First-principles data

gas-phase reaction Al(CH3CH(CH3)O)Cl2 → Al(CH3)Cl2 + CH3CHO; CCSD(T)//PBE0-D3(BJ) (remark: the same calculation in ωB97M-V missed its lab check on main-group barriers; the saddle lies below the separated products); activation enthalpy at 298 K (one step): 150.5 kJ/mol
gas-phase reaction SeH(tBu) → SeH2 + Me2C=CH2; PBE0-D3(BJ) (remark: not checked against measurements); enthalpy of activation at 298 K (one step): 208.4 kJ/mol; activation entropy ΔS‡ at T = 298 K and p = 1 bar for a single step: 22 J/(mol K)
the gas-phase reaction PH2Br → PH + HBr; PBE0-D3(BJ)//ωB97M-V (remark: not checked against measurements; the products need a change of spin); enthalpy of activation at 298 K (one step): 289.9 kJ/mol
gas-phase reaction MoOCl4 + Si(OOH)(OSiH3)3 → Mo(OOSi(OSiH3)3)(OH)Cl4, second reactant: a molecular model of a hydroperoxide; surface modeled: silica; PBE0-D3(BJ)//ωB97X-D3(BJ) (remark: not checked against measurements; another of the model's groups binds in the highest saddle, which may lie too low); ΔH‡(298 K) relative to separated reactants on the singlet surface: 93.6 kJ/mol
the gas-phase reaction MoCl5 + SiH3NHSiH3 → Mo(N(SiH3)2)Cl4 + HCl, second reactant: a molecular model of an imide bridge; surface modeled: silicon nitride; r2SCAN-D4//ωB97X-D3(BJ) (ωB97X-V for some structures) (remark: not checked against measurements); activation enthalpy at 298 K relative to the separated reactants on the doublet surface: 22.7 kJ/mol
gas-phase reaction Al(N(CH3)2)Cl2 → AlHCl2 + CH3NCH2; rev-vdW-DF2//PBE0-D3(BJ) (remark: the same calculation in ωB97M-V missed its lab check on main-group barriers; the saddle lies below the separated products); activation enthalpy at 298 K (one step): 144.0 kJ/mol
gas-phase reaction SiI3OH → SiI2O + HI; r2SCAN+rVV10//PBE0-D3(BJ) (remark: the same calculation in ωB97M-V missed its lab check on main-group barriers; the saddle lies below the separated products); activation enthalpy at 298 K (one step): 213.4 kJ/mol
gas-phase reaction SiCl3(StBu) → SiCl3(SH) + Me2C=CH2; ωB97M(2)//PBE0-D3(BJ) (remark: not checked against measurements); enthalpy of activation at 298 K (one step): 188.9 kJ/mol
gas-phase reaction MoCpMe(CO)3 + H2 → MoHMe(CO)3 + CpH; CCSD(T)//PBE0-D3(BJ) (remark: not checked against measurements; the saddle lies below the separated products; oxidative addition wasn't searched); enthalpy of activation at 298 K (one step, relative to separated reactants): 254.3 kJ/mol
the gas-phase reaction SiHBr3 → SiBr2 + HBr; PBE0-D3(BJ) (remark: the same calculation in ωB97M-V missed its lab check on main-group barriers); activation enthalpy at 298 K (one step): 238.7 kJ/mol; one-step entropy of activation (298 K, 1 bar): 15 J/(mol K)
gas-phase abstraction Ru(EtCp)2 + OH → Ru(cyclo[C(CH2CH2)CHCHCHCH])(EtCp) + H2O; PBE0-D3(BJ)//ωB97X-D3(BJ) (remark: the same calculation in ωB97M-V missed its lab check on activation energies); activation enthalpy at 298 K relative to the separated reactants on the doublet surface: -21.4 kJ/mol
gas-phase reaction CH3CH2SH + Si(OH)(OSiH3)3 → H2O + Si(OSiH3)3(SCH2CH3), second reactant: a molecular model of a lone silanol; surface modeled: silica; ωB97M-V//ωB97X-D3(BJ) (remark: not checked against measurements); ΔH‡(298 K) relative to separated reactants on the singlet surface: 136.0 kJ/mol
bimolecular gas-phase exchange BCl3 + SiH2I2 → BCl2I + SiH2ClI; PBE0-D3(BJ)//ωB97X-D3(BJ) (remark: not checked against measurements); ΔH‡(298 K) relative to separated reactants on the singlet surface: 108.1 kJ/mol
gas-phase reaction Te(NHtBu)2 → Te(NH2)(NHtBu) + Me2C=CH2; r2SCAN-D4//PBE0-D3(BJ) (remark: not checked against measurements); enthalpy of activation at 298 K (one step): 235.3 kJ/mol
the gas-phase reaction W(OMe)6 → WH(OMe)5 + HCHO; ωB97M(2)//PBE0-D3(BJ) (remark: not checked against measurements); enthalpy of activation at 298 K (one step): 235.4 kJ/mol
the gas-phase reaction MoOF4 + SiH(NH2)3 → MoH(O)F3 + SiF(NH2)3, second reactant: a molecular model of a hydride on nitride; surface modeled: silicon nitride; PBE0-D3(BJ)//ωB97X-D3(BJ) (remark: not checked against measurements; another of the model's groups binds in the highest saddle, which may lie too low); ΔH‡(298 K) relative to separated reactants on the singlet surface: 14.8 kJ/mol
gas-phase reaction AlHMe2 + H2O → AlMe2(OH) + H2; ωB97M(2)//PBE0-D3(BJ) (remark: not checked against measurements; the reactants first form a complex; the barrier from the reactants' complex may be much higher); enthalpy of activation at 298 K (one step, relative to separated reactants): -21.3 kJ/mol
gas-phase reaction Zn(OiPr)2 + HF → ZnF(OiPr) + iPrOH; r2SCAN-D4//PBE0-D3(BJ) (remark: not checked against measurements; the saddle lies below the separated products; the reactants first form a complex; the barrier from the reactants' complex may be much higher); enthalpy of activation at 298 K (one step, relative to separated reactants): -60.0 kJ/mol
gas-phase reaction Al(CH3)3 + SiH(OSiH3)3 → AlH(CH3)2 + Si(CH3)(OSiH3)3, second reactant: a molecular model of a hydride; surface modeled: silica; ωB97M-V//ωB97X-D3(BJ) (remark: not checked against measurements); ΔH‡(298 K) relative to separated reactants on the singlet surface: 73.9 kJ/mol
gas-phase reaction InMe2(NEt2) → InHMe2 + EtN=CHMe; ωB97M(2)//PBE0-D3(BJ) (remark: not checked against measurements); enthalpy of activation at 298 K (one step): 124.6 kJ/mol
the gas-phase reaction Ga(acac) + H2O → Ga(OH) + Hacac, acac: acetylacetonato; ωB97M(2)//ωB97M-V (remark: not checked against measurements; the saddle lies below the separated products; the barrier from the reactants' complex may be much higher); enthalpy of activation at 298 K (one step, relative to separated reactants): 19.3 kJ/mol
gas-phase activation of CH4 by Rh(acac) to give the oxidative addition product RhH(acac)(CH3), acac: acetylacetonate; r2SCAN-D4//ωB97X-D3(BJ) (remark: the same calculation in ωB97M-V missed its lab check on activation energies; a ground state's spin is unsure); enthalpic barrier at 298 K from infinitely separated reactants along the triplet reaction path: -20.9 kJ/mol
gas-phase reaction TeF2 + NH3 → TeF(NH2) + HF; CCSD(T)//PBE0-D3(BJ) (remark: not checked against measurements; the barrier from the reactants' complex may be much higher); enthalpy of activation at 298 K (one step, relative to separated reactants): 63.1 kJ/mol
gas-phase protolysis WH2Cp2 + N2H4 → WH2(NH2NH)Cp + CpH; PBE0-D3(BJ)//ωB97X-D3(BJ) (remark: the same calculation in ωB97M-V missed its lab check on activation energies); ΔH‡(298 K) relative to separated reactants on the singlet surface: 144.3 kJ/mol